First-principles data

| Formula | Space group | Theory | Result |
|---|---|---|---|
| PtGaCrO6 | P42nm | r2SCAN | 298 K rms displacement ⟨u_c²⟩^(1/2) of oxygen atoms 0.059 Å; O RMS displacement ⊥ c at 298 K 0.070 Å |
| Mg2MnP2O8 | P2_1/c | r2SCAN+U | RMS atomic displacement (P, a axis, 298 K) 0.069 Å; P rms displacement from equilibrium along b, ⟨u_b²⟩^(1/2), at 298 K 0.070 Å; 298 K rms displacement ⟨u_c²⟩^(1/2) of phosphorus atoms 0.074 Å; RMS atomic displacement (O, a axis, 298 K) 0.093 Å; O rms displacement from equilibrium along b, ⟨u_b²⟩^(1/2), at 298 K 0.088 Å; 298 K rms displacement ⟨u_c²⟩^(1/2) of oxygen atoms 0.093 Å |
| SrBaSi | Pnma | r2SCAN | RMS atomic displacement (Si, a axis, 298 K) 0.125 Å; Si rms displacement from equilibrium along b, ⟨u_b²⟩^(1/2), at 298 K 0.123 Å; 298 K rms displacement ⟨u_c²⟩^(1/2) of silicon atoms 0.121 Å |
| Sr6Sb2AsP | P21/c | r2SCAN+rVV10 | RMS atomic displacement (As, a axis, 298 K) 0.111 Å; As rms displacement from equilibrium along b, ⟨u_b²⟩^(1/2), at 298 K 0.103 Å; 298 K rms displacement ⟨u_c²⟩^(1/2) of arsenic atoms 0.111 Å; RMS atomic displacement (P, a axis, 298 K) 0.110 Å; P rms displacement from equilibrium along b, ⟨u_b²⟩^(1/2), at 298 K 0.102 Å; 298 K rms displacement ⟨u_c²⟩^(1/2) of phosphorus atoms 0.113 Å |
| C12H4F6 | C2/c | r2SCAN+rVV10 | RMS atomic displacement (F, a axis, 298 K) 0.171 Å; F rms displacement from equilibrium along b, ⟨u_b²⟩^(1/2), at 298 K 0.184 Å; 298 K rms displacement ⟨u_c²⟩^(1/2) of fluorine atoms 0.165 Å |
| InMnCu2S4 | I-42m | r2SCAN | 298 K rms displacement ⟨u_c²⟩^(1/2) of copper atoms 0.126 Å; Cu RMS displacement ⊥ c at 298 K 0.119 Å; 298 K rms displacement ⟨u_c²⟩^(1/2) of manganese atoms 0.108 Å; Mn RMS displacement ⊥ c at 298 K 0.108 Å; 298 K rms displacement ⟨u_c²⟩^(1/2) of indium atoms 0.109 Å; In RMS displacement ⊥ c at 298 K 0.108 Å |
| CrGeSbO6 | P42nm | r2SCAN+U | 298 K rms displacement ⟨u_c²⟩^(1/2) of oxygen atoms 0.057 Å; O RMS displacement ⊥ c at 298 K 0.070 Å |
| La2GeS5 | P2_1/c | r2SCAN | RMS atomic displacement (La, a axis, 298 K) 0.093 Å; La rms displacement from equilibrium along b, ⟨u_b²⟩^(1/2), at 298 K 0.091 Å; 298 K rms displacement ⟨u_c²⟩^(1/2) of lanthanum atoms 0.096 Å; RMS atomic displacement (Ge, a axis, 298 K) 0.091 Å; Ge rms displacement from equilibrium along b, ⟨u_b²⟩^(1/2), at 298 K 0.086 Å; 298 K rms displacement ⟨u_c²⟩^(1/2) of germanium atoms 0.092 Å |
| MnBaSe2 | P2_1/c | r2SCAN+rVV10 | RMS atomic displacement (Ba, a axis, 298 K) 0.118 Å; Ba rms displacement from equilibrium along b, ⟨u_b²⟩^(1/2), at 298 K 0.116 Å; 298 K rms displacement ⟨u_c²⟩^(1/2) of barium atoms 0.118 Å; RMS atomic displacement (Mn, a axis, 298 K) 0.123 Å; Mn rms displacement from equilibrium along b, ⟨u_b²⟩^(1/2), at 298 K 0.129 Å; 298 K rms displacement ⟨u_c²⟩^(1/2) of manganese atoms 0.141 Å |
| orthorhombic copper germanate | - | r2SCAN+rVV10 | RMS atomic displacement (Cu, a axis, 298 K) 0.111 Å; Cu rms displacement from equilibrium along b, ⟨u_b²⟩^(1/2), at 298 K 0.067 Å; 298 K rms displacement ⟨u_c²⟩^(1/2) of copper atoms 0.097 Å; RMS atomic displacement (Ge, a axis, 298 K) 0.096 Å; Ge rms displacement from equilibrium along b, ⟨u_b²⟩^(1/2), at 298 K 0.059 Å; 298 K rms displacement ⟨u_c²⟩^(1/2) of germanium atoms 0.075 Å |
| permingeatite (Cu3SbSe4) | - | r2SCAN | 298 K rms displacement ⟨u_c²⟩^(1/2) of copper atoms 0.133 Å; Cu RMS displacement ⊥ c at 298 K 0.131 Å; 298 K rms displacement ⟨u_c²⟩^(1/2) of antimony atoms 0.100 Å; Sb RMS displacement ⊥ c at 298 K 0.102 Å; 298 K rms displacement ⟨u_c²⟩^(1/2) of selenium atoms 0.108 Å; Se RMS displacement ⊥ c at 298 K 0.109 Å |
| ordered Na0.5Li0.5NbSe2 | P-3m1 | r2SCAN | 298 K rms displacement ⟨u_c²⟩^(1/2) of sodium atoms 0.108 Å; Na RMS displacement ⊥ c at 298 K 0.120 Å; 298 K rms displacement ⟨u_c²⟩^(1/2) of lithium atoms 0.133 Å; Li RMS displacement ⊥ c at 298 K 0.143 Å; 298 K rms displacement ⟨u_c²⟩^(1/2) of niobium atoms 0.065 Å; Nb RMS displacement ⊥ c at 298 K 0.070 Å |
| Sc2Ba3H2O5 | I4/mmm | r2SCAN | 298 K rms displacement ⟨u_c²⟩^(1/2) of barium atoms 0.089 Å; Ba RMS displacement ⊥ c at 298 K 0.086 Å; 298 K rms displacement ⟨u_c²⟩^(1/2) of scandium atoms 0.077 Å; Sc RMS displacement ⊥ c at 298 K 0.066 Å; 298 K rms displacement ⟨u_c²⟩^(1/2) of oxygen atoms 0.109 Å; O RMS displacement ⊥ c at 298 K 0.089 Å |
| Ni5Sc9Ge8 | Immm | r2SCAN | RMS atomic displacement (Ge, a axis, 298 K) 0.074 Å; Ge rms displacement from equilibrium along b, ⟨u_b²⟩^(1/2), at 298 K 0.078 Å; 298 K rms displacement ⟨u_c²⟩^(1/2) of germanium atoms 0.078 Å |
| LuBiO3 | R3c | r2SCAN | 298 K rms displacement ⟨u_c²⟩^(1/2) of lutetium atoms 0.082 Å; Lu RMS displacement ⊥ c at 298 K 0.074 Å; 298 K rms displacement ⟨u_c²⟩^(1/2) of bismuth atoms 0.086 Å; Bi RMS displacement ⊥ c at 298 K 0.090 Å; 298 K rms displacement ⟨u_c²⟩^(1/2) of oxygen atoms 0.099 Å; O RMS displacement ⊥ c at 298 K 0.097 Å |
| MgAlO5P | P2_1/c | r2SCAN | RMS atomic displacement (Mg, a axis, 298 K) 0.084 Å; Mg rms displacement from equilibrium along b, ⟨u_b²⟩^(1/2), at 298 K 0.075 Å; 298 K rms displacement ⟨u_c²⟩^(1/2) of magnesium atoms 0.079 Å; RMS atomic displacement (Al, a axis, 298 K) 0.067 Å; Al rms displacement from equilibrium along b, ⟨u_b²⟩^(1/2), at 298 K 0.069 Å; 298 K rms displacement ⟨u_c²⟩^(1/2) of aluminum atoms 0.071 Å |